Computed values

formula & space group & system & functional & remark & defect formation energy [eV] \\
\hline
In3AsSb2 & No. 156 & neutral antimony on the indium site (Sb_In) (next to 4 Sb), 24-atom supercell, elemental reference states & DFT (PBE) & - & 1.31 \\
InGaAl2O6 & No. 146 & neutral indium on the aluminum site (In_Al) (site 2 of 2), 40-atom supercell, elemental reference states & SevenNet-l3i5 (machine-learned potential) & - & 4.36 \\
LaTe3 & - & neutral missing tellurium atom (v_Te) (6-fold site) in a sheet, 32-atom cell, Te-rich growth conditions & MACE-MPA-0 (machine-learned potential) & - & 0.78 \\
zinc blende GaN & No. 216 & neutral nitrogen self-interstitial (N_i), 32-atom cell, N-rich growth conditions & PBE+D3 & doubtful: it includes the strain energy of another functional's geometry & 5.51 \\
InAlCTe & No. 160 & neutral missing indium atom (v_In), 28-atom supercell, elemental reference states & DFT (PBEsol) & doubtful & -0.15 \\
Ge7Si & No. 156 & neutral missing germanium atom (v_Ge) (site 1 of 7), 32-atom cell, Si-rich growth conditions & DFT (LDA) & doubtful: it includes the strain energy of another functional's geometry & 2.73 \\
YSc2InN4 & I-4m2 & neutral Y-on-In antisite, 32-atom cell, from the pure elements & PET-OMat-S (machine-learned potential) & - & -4.14 \\
BiSb3Se3Te3 & - & neutral selenium on the antimony site (Se_Sb) (next to 3 Se) in a sheet, 20-atom supercell, elemental reference states & DFT (PBEsol) & - & 1.15 \\
AgAl3 & No. 65 & neutral silver on the aluminum site (Ag_Al) (next to 4 Ag and 8 Al), 32-atom cell, Ag-rich growth conditions & revPBE+D3(BJ) & doubtful: it includes the strain energy of another functional's geometry & -0.06 \\
C15 LaRu2 & Fd-3m & neutral La vacancy, 24-atom cell, Ru-rich & DFT (LDA) & - & 3.80 \\
VPt2Si3 & No. 26 & neutral missing platinum atom (Va_Pt) (next to 2 Pt, 5 Si and 3 V), 24-atom supercell, elemental reference states & DFT (LDA) & - & 2.83 \\
ZrTiH4 & No. 12 & neutral missing titanium atom (v_Ti), 24-atom supercell, elemental reference states & DFT (r2SCAN) & - & 2.47 \\
InGa2P3 & Cm & neutral Ga vacancy, 30-atom cell, from the pure elements & MACE-MPA-0 (machine-learned potential) & - & 2.65 \\
FeAs2 & No. 58 & neutral missing iron atom (v_Fe), 24-atom cell, As-rich growth conditions & PET-OMat-S (machine-learned potential) & - & 1.25 \\
InGaS2 & No. 160 & neutral missing gallium atom (v_Ga), 28-atom supercell, elemental reference states & MACE-MPA-0+D3(BJ) (machine-learned potential) & - & 2.27 \\
cubic TaC & - & neutral missing tantalum atom (v_Ta), 32-atom cell, Ta-rich growth conditions & MACE-MPA-0 (machine-learned potential) & - & 3.78 \\
W2MoS5Se & - & neutral missing sulfur atom (v_S) (site 3 of 5) in a sheet, 27-atom supercell, elemental reference states & DFT (r2SCAN) & - & 3.10 \\
FeIrMn2 & No. 225 & neutral iridium on the iron site (Ir_Fe), 32-atom supercell, elemental reference states & DFT (PBE) & doubtful & -0.58 \\
GeSb2Se4 & No. 160 & neutral missing germanium atom (v_Ge), 28-atom supercell, elemental reference states & rev-vdW-DF2 & - & 1.44 \\
hexagonal WN & No. 187 & neutral missing tungsten atom (v_W), 36-atom cell, W-rich growth conditions & DFT (PBE) & - & -3.08 \\
CsRbPdCl6 & No. 216 & neutral missing rubidium atom (v_Rb), 36-atom supercell, elemental reference states & DFT (LDA) & doubtful: it includes the strain energy of another functional's geometry & 6.22 \\
Ge2SiN4 & P21/m & neutral Si-on-Ge antisite (site 2 of 2), 28-atom cell, from the pure elements & DFT (r2SCAN) & - & -2.56 \\
GaSc3O6 & R-3 & neutral Sc-on-Ga antisite, 40-atom cell, from the pure elements & SevenNet-0+D3(BJ) (machine-learned potential) & - & -4.40 \\
TaTiSi2 & No. 166 & neutral interstitial oxygen atom (O_i), 28-atom supercell, elemental reference states & DFT (PBE) & doubtful: it includes the strain energy of another functional's geometry & 0.07 \\
Mo4S5SeTe2 & No. 156 & neutral molybdenum on the tellurium site (Mo_Te) (site 1 of 2), 36-atom supercell, elemental reference states & rev-vdW-DF2 & - & 3.01 \\
BN & P-6m2 & neutral B vacancy (site 1 of 2), 48-atom cell, B-rich & MACE-MPA-0 (machine-learned potential) & doubtful: it includes the strain energy of another functional's geometry & 6.72 \\
GeSi3O8 & No. 65 & neutral missing oxygen atom (v_O) (site 3 of 3), 24-atom supercell, elemental reference states & DFT (PBEsol) & doubtful: it includes the strain energy of another functional's geometry & 6.44 \\
InAs & No. 156 & neutral arsenic on the indium site (As_In), 36-atom cell, As-rich growth conditions & DFT (LDA) & doubtful: it includes the strain energy of another functional's geometry & 1.20 \\
WMo2C3 & P-6m2 & neutral N interstitial, 24-atom cell, from the pure elements & SevenNet-0 (machine-learned potential) & - & 2.98 \\
wurtzite MgO & - & neutral missing magnesium atom (v_Mg), 48-atom cell, O-rich growth conditions & SevenNet-l3i5 (machine-learned potential) & - & 3.05 \\
TaMoN2 & No. 187 & neutral missing molybdenum atom (v_Mo), 36-atom supercell, elemental reference states & DFT (PBEsol) & - & -0.58 \\
ZrTi2N3 & No. 164 & neutral missing nitrogen atom (v_N) (next to 6 Ti), 24-atom supercell, elemental reference states & DFT (PBE) & - & 2.62 \\